Compound	Space group	Functional	Remark	net magnetic moment μ [Bohr magnetons per atom]
La2 Li1 S3	P$\bar{3}$m1	r2SCAN	-	0.00
As3 In1 O6	P2$_1$	r2SCAN	-	0.00
Os1 S1 Si1	Pmn2$_1$	r2SCAN+rVV10	-	0.00
Al1 Ga1 Mg1 O4	P4$_1$22	r2SCAN	-	0.00
Sn1 Zr1	P4/mmm	r2SCAN	-	0.00
Hf2 Ni1 Pt5	Amm2	r2SCAN	-	0.00
B4 Fe5 O12	P$\bar{1}$	r2SCAN+U	-	0.00
Ni3 O20 W7	Cmmm	r2SCAN	-	0.00
CdP8N14	Cmce	r2SCAN+rVV10	-	0.00
Al2 Cd2 F12 Li1 Na1	I4$_1$/acd	r2SCAN+rVV10	-	0.00
Ga7 Hf1 Sb8	F$\bar{4}$3m	r2SCAN+rVV10	-	0.00
Ga13 Tb4	Cmmm	r2SCAN	4f moments left out	0.00